Simulation summary

HSE06 hybrid DFT gives SrMnTaO5 [C2/c] a calculated least direct gap of 2.96 eV and a calculated band gap with spin-orbit coupling of 2.89 eV.
HSE06 hybrid DFT predicts that monoclinic PbGe₂Br₆ [C2/m] has a calculated least direct gap of 3.04 eV, a calculated band gap with spin-orbit coupling of 2.84 eV and a calculated least direct gap with spin-orbit coupling of 2.85 eV.